MgZnO2 (space group I41/amd), (001) surface, 8.5 Å film
functional: HSEsol
ionization potential: 5.55 eV

BiIn3Se6 (space group P21/m), (010) surface, 4.1 Å film
functional: HSE12
ionization potential: 6.43 eV

CsAsF4 (space group C2), (100) surface, 15.2 Å film
functional: r²SCAN
ionization potential: 7.09 eV

MgSnF6 (space group R-3), (11-20) surface, 10.6 Å film
functional: PBEsol
ionization potential: 9.49 eV

PtHf2Se3Te3, 2D slab
functional: HSE06
ionization potential: 5.26 eV

AgPS (space group Pnma), (100) surface, 11.8 Å film
functional: MS-B86bl
ionization potential: 4.47 eV

mercuric iodide, 2D slab
functional: r²SCAN+rVV10
ionization potential: 6.66 eV

SnPb4SeTe4(110) surface (space group I4mm), 12.7 Å thick film
functional: vdW-DF3-opt1
ionization potential: 4.56 eV

Pd2Se3 (space group Cmcm), 2D slab, 2-layer slab
functional: TASK
ionization potential: 4.82 eV

ordered Mg0.25Hg0.25Zn0.5Te(11-20) surface (space group P3m1), 11.0 Å thick film
functional: HSE06
ionization potential: 5.65 eV

BaVS3 (space group Cmc21), (110) surface, 5.7 Å film
functional: HSE06
remark: doubtful
ionization potential: 4.35 eV

Hf3TiS4Se4, sheet
functional: r²SCAN+D3(BJ)
ionization potential: 6.05 eV

PdBaO3(11-20) surface (space group P6_3mc), 5.7 Å thick film
functional: vdW-DF-cx
ionization potential: 4.20 eV

WSSe (space group Pnma), sheet, 1 layer
functional: HISS
ionization potential: 5.91 eV

ordered Cd0.6Zn0.4Se0.4Te0.6(11-20) surface (space group R3m), 8.7 Å thick film
functional: r²SCAN
ionization potential: 5.67 eV

Ge2Si(110) surface (space group Cmc2_1), 11.8 Å thick hydrogen-passivated film
functional: LDA
ionization potential: 4.42 eV